formula, symmetry, case, theory, remark, IP [eV]
Sn4Se5S3, Cm, "sheet, 3-layer-thick film", PBE+D3(BJ), doubtful, 5.96